Simulation summary

Compound	Space group	Case	Theory	Remark	Result
CaPtGa	P-6m2	(11-20) surface, 6.4 Å film	PET-MAD-S 1.6 (machine-learned potential)	-	surface energy σ 1.1 J/m²
Ti2SbTe2	R-3m, #166	neutral antimony interstitial (Sb_i), 35-site supercell, all Δμ = 0 relative to the elemental phases	PET-OMAD-S (machine-learned potential)	doubtful: it includes the strain energy of another functional's geometry	energy of formation 1.6 eV
Y3Au2Zn3(110) surface	Cmcm, #63	8.1 Å thin film	DFT-r2SCAN	-	mean nearest-neighbor separation 2.690 Å; vertical distance between the film's topmost and bottommost nuclei 6.788 Å; minimum nearest-neighbour distance 2.482 Å
AgCu3Al2	P3m1, #156	neutral silver-site vacancy (VAg), 54-site supercell, all Δμ = 0 relative to the elemental phases	r2SCAN+SOC	doubtful: it includes the strain energy of another functional's geometry	energy of formation 0.5 eV